DFT results

Compound & Space group & Case & Functional & Remark & Result \\
\hline
solution-phase reaction HF + GeH$_2$(OH)(GeH$_3$) → H$_2$O + GeH$_2$F(GeH$_3$) (solvent: water) & - & undissociated solutes at 1 mol L⁻¹ in pure water, no explicit solvent molecules & DLPNO-CCSD(T)/CBS//B3LYP-D4 plus ωB97M-V/SMD solvation & checked against only a few measurements; the continuum hydrates HF too weakly & reaction free energy at 25 °C -29.6 kJ mol⁻¹ \\
H$_2$O* → OH* + H* on Ni/Si-terminated NiSi(111) & - & - & RPBE//rev-vdW-DF2 & not checked against measurements & reaction energy with each species adsorbed separately -1.41 eV \\
HfO$_2$/SiO$_2$ on a (001)-oriented silicon substrate & - & Si atom (bonded to 1 O at 1.70 Å and 2 Si at 2.42 to 2.43 Å; 0.0 Å from the defect's centre; 0.1 Å into the Si from the Si/SiO2 interface at the channel's lower face) at a Si dangling bond (backed by two Si and one O) (charge -1; 0.1 Å into the Si from the Si/SiO2 interface at the channel's lower face) in a stack & r2SCAN ΔSCF on HSE06 geometries & atoms' shifts narrowly missed their lab check; one small model of the interface; the frozen core made Si's shifts 12% too large in test molecules & ΔBE(Si 2p) vs. the interior mean of defect-free Si -0.50 eV \\
low-density a-InGaZnO$_4$ (ρ = 5.24 g/cm³) & - & O atom (bonded to 2 Ga and 1 Zn; 3.13 Å from the defect) at an O vacancy (charge 0; the missing O was bonded to 2 Ga and 1 Zn; nearest metals Ga at 1.6 Å, Ga at 1.7 Å, Zn at 2.6 Å, Ga at 3.3 Å and Zn at 3.5 Å) & DFT (r2SCAN) & such values missed their lab check; a learned potential made the glass & nuclear quadrupole coupling constant C_Q of ¹⁷O 5.46 MHz; EFG asymmetry parameter η 0.26 \\
bare (0001) surface of α-Al$_2$O$_3$ & - & surface Al atom (bonded to 3 O, and to S of the adsorbate; 0.3 Å above the adsorbate-free surface's top heavy atom) beside intact adsorbed MeSH, coverage 0.73 × 10¹⁴ cm⁻² & PBEsol ΔSCF on r2SCAN+rVV10 geometries & its lab check passed, but had no case like this & Al 2p3/2 binding energy shift relative to the substrate peak -0.17 eV \\
tetragonal Nb$_4$N$_3$ & I4/mmm, #139 & point defect Ru$_\text{Nb}$, lowest-energy inequivalent site & optB86b-vdW on r2SCAN geometries & not checked against measurements & heat of solution of ruthenium (references: bulk Ru and bulk Nb) 2.31 eV \\
gas-phase reaction SnH3(NiPr2) → SnH3(NHiPr) + propene & - & - & ωB97M-V//PBE0-D3(BJ) & not checked against measurements & enthalpy of activation at 298 K (one step) 257.0 kJ mol⁻¹; Gibbs free energy of activation at 298 K and 1 bar (one step) 257 kJ mol⁻¹; Gibbs free energy of activation at 500 K and 1 bar (one step) 257 kJ mol⁻¹; Gibbs free energy of activation at 700 K and 1 bar (one step) 256 kJ mol⁻¹ \\
wurtzite ZnO & P63mc & Al on Zn's site next to Na on Zn's site, charge 0, atom: Na with 4 O at 2.16 to 2.23 Å, part of the defect & HSE06 ΔSCF on r2SCAN geometries & such values missed their lab check, which had only other elements & ΔE$_B$(Na 1s) relative to Na_Zn (q = -1) 0.59 eV \\
amorphous In-Ga-Zn oxide (In:Ga:Zn = 3:1:1) & - & Ga atom (bonded to 4 O; 3.96 Å from the defect) at interstitial H (charge -1; as H on metal; nearest metals In at 1.7 Å, In at 2.1 Å, In at 3.1 Å, In at 3.5 Å and Ga at 4.0 Å) & DFT (r2SCAN) & such values missed their lab check; a learned potential made the glass; usually not the lowest form at this charge; includes a lasting rearrangement of the glass; the sign means little, as η is near 1 & ⁷¹Ga quadrupolar coupling constant C_Q 15.0 MHz; EFG asymmetry parameter η 0.94 \\
ruthenium & - & - & DFT (r2SCAN) & not checked against measurements & open-sheet share of the Fermi surface area 42 %; relative Fermi surface area of closed electron-like pockets 45 %; closed hole pocket share of the Fermi surface area 13 % \\
RP-phase Sr$_4$Zr$_3$O$_{10}$ & - & fully relaxed, space group P21/c, axes of the ideal Ruddlesden-Popper cell with a ≤ b & DFT (PBEsol) & not checked against measurements; the Ruddlesden-Popper cell can't hold tilts that may lower it & mean interoctahedral B–X–B bond angle 156.2 degrees; greatest deviation of any interaxial angle from 90° 0.3 degrees \\
V_N defect in the interface region of Si$_3$N$_4$ on Si(111) & - & site in the amorphous Si$_3$N$_4$ film, 3.6 Å off interface 2, CN = 3 (Si) & HISS & one site in one model; the glass itself may hold the carrier; includes a wider rearrangement of the stack; its rebonding leaves an atom further out short of a bond; not converged with the cell's size; the same calculation in HSE06 missed its lab check & defect level (+3/+1) above E$_V$ of silicon 0.04 eV \\
amorphous MoO$_3$ with 4.1 × 10¹⁴ OH/cm² (model of Mo native oxide) & - & inhibitor layer of butanal (bound by butanal → C4H8O*), supercell area of 1.46 nm² & optB88-vdW//r2SCAN+rVV10 & r2SCAN+rVV10 missed its lab check on layers' densities and losses; one patch of a glass that a learned potential made; some protons have moved; this layer may not form & incremental reaction energy per molecule from 0 to 0.7 molecules per nm² -0.66 eV; incremental reaction energy per molecule from 0.7 to 1.4 molecules per nm² -1.07 eV; incremental reaction energy per molecule from 1.4 to 2 molecules per nm² -0.88 eV; incremental reaction energy per molecule from 2 to 2.7 molecules per nm² -0.43 eV; incremental reaction energy per molecule from 2.7 to 3.4 molecules per nm² -0.55 eV; incremental reaction energy per molecule from 3.4 to 4.1 molecules per nm² -0.48 eV \\
amorphous SiO2 with 4.1 OH per nm² & - & C atom (in a molecule with no bond to the surface; bonded to 2 H and 2 C) of intact adsorbed Si(nPr)(OMe)3, coverage 0.69 per nm² & r2SCAN ΔSCF on r2SCAN+rVV10 geometries & its lab check passed, but had no case like this; one small patch, and a learned potential made the glass; the surface is metastable, as it has a lower form & C 1s BE (vs. E$_{vac}$ of the adsorbate-free surface, one-point calibration to experiment) 290.07 eV \\
third transition state in the aqueous cleavage of the Si-O bond of Si(OH)2-O in the ring Si(OH)2O(SiH2O)3 (a cluster model of SiO2) by water & - & 3 further explicit waters, in pure water, associative path; at this point: Si-O breaks and H transfer & ωB97M-V/SMD//B3LYP-D4 & - & Si-O WBO (bond to leaving group) 0.41; intrinsic atomic orbital partial charge on the central silicon atom 1.86 e; partial charge on the leaving oxygen from intrinsic atomic orbital analysis -0.91 e \\
β-Si3N4(0001) with 6.0 F and 6.0 NH per nm² & - & band of the Si-F stretch of F bonded to Si (mixed with the motion of the slab's own bonds; 9 modes per cell), simulation cell of 1.5 nm² & DFT (PBEsol) & not checked against measurements & per-cell infrared absorption intensity for light polarized normal to the surface 260 km/mol \\
cubic cobalt disilicide & Fm-3m, #225 & point defect Ni$_\text{i}$ & DFT (PBEsol) & not checked against measurements & formation energy relative to the most stable Ni site in the extreme Co-rich limit, where a native defect has zero formation energy 0.35 eV; formation energy relative to the most stable Ni site in the extreme Si-rich limit, where a native defect has zero formation energy 1.20 eV; formation energy relative to the most stable Ni site, at the midpoint of the chemical potential range 0.77 eV \\
Ta-terminated rock-salt TaN(111) / CsCl-type RuAl(110) junction & - & lower crystal first, 12:8 ratio of surface cells, max. strain 2.2%, 8° between close-packed directions of adjacent crystals & r2SCAN + Landauer transport & this method missed its lab check on sharp joins of pure metals; an idealized interface; may not be converged; it has moments that may be an artifact & specific resistance 2.70 fΩ m²; mean electron reflection coefficient for incidence from the bottom TaN layer 82.3 %; mean reflection probability, electrons incident from upper RuAl 78.1 %; Landauer conductance per unit area 0.2968 ×10¹⁵ S/m² \\
missing O atom with N added, near the boundary of amorphous HfO$_2$ on amorphous In$_2$O$_3$ & - & a-In$_2$O$_3$ side of interface 1, d = 1.3 Å & HISS & one site in one model; a nearby site is lower; a lower state of another sort isn't counted; a lower structure may be missing; includes a wider rearrangement of the stack; an unsure charge correction; not checked against measurements & energy released on binding a free N atom, with the Fermi level at the valence-band maximum of amorphous In$_2$O$_3$ 8.26 eV; energy required to remove the N atom to a free atom, with the Fermi level at midgap of amorphous In$_2$O$_3$ 5.30 eV; E$_{bind}$ of N (isolated-atom reference, positive = stable against loss of the atom), E$_F$ at the amorphous In$_2$O$_3$ CBM 2.65 eV \\
process GaHBr$_2$(g) + e⁻ → GaHBr(g) + Br⁺(g) + 2e⁻ & - & - & PBE0-D3(BJ)//ωB97X-D3(BJ) & not checked against measurements & 0 K thermochemical threshold energy 15.44 eV \\
m-zirconia & - & F$_\text{O}$–Cl$_\text{O}$ pair, global-minimum configuration found for each charge state & DD-r2SCAN & the supercell may bias an open shell's anisotropy; not checked against measurements & lowest principal value of the defect elastic dipole, q = +1, Fermi energy at the valence-band maximum (expansion positive) 1.6 eV; elastic dipole P$_{mid}$ (intermediate eigenvalue, positive for outward expansion of the crystal), charge +1, E$_F$ = VBM 6.6 eV; highest elastic dipole principal value for the defect with charge +1, Fermi level at the top of the valence band (expansion positive) 17.8 eV \\
amorphous mixed oxide of indium, gallium and zinc in the atomic proportions 1:1:4 & - & Zn atom (bonded to 4 O; 3.29 Å from the defect) at interstitial H (charge +1; as a hydroxyl; nearest metals Ga at 2.5 Å, Zn at 2.5 Å, Zn at 2.6 Å, Zn at 2.7 Å and In at 2.8 Å) & LAK on r2SCAN geometries & such values missed their lab check; a learned potential made the glass & ⁶⁷Zn quadrupole coupling constant (C_Q) 19.4 MHz \\
silicon & - & Va$_\text{Si}$–Al$_\text{Si}$ pair, charge -2, spin 1/2, about C2h symmetry, nucleus: Si with 3 Si at 2.35 to 2.41 Å and 1 Al at 2.70 Å, 3.62 Å from the atom with the most spin, mean of 2 alike & PBEsol on HSE06 geometries & - & spin-up minus spin-down electron count in the atom's Voronoi cell 0.005 electrons \\
HfZrO4 & Pc & Ge on Hf's site, polar orthorhombic phase, Hf and Zr in alternate (001) planes, charge -1, spin 1/2, about C1 symmetry, nucleus: Ge with 3 O at 1.85 to 1.93 Å, part of the defect and with the most spin & hybrid DFT (HSE06) & this charge is never the stable one; the isotropic part lacks core polarization & principal HFCC A(⁷³Ge), smallest in magnitude -1114 MHz; ⁷³Ge A-tensor principal component (second largest in magnitude) -1114 MHz; principal ⁷³Ge HFCC of greatest magnitude -1154 MHz \\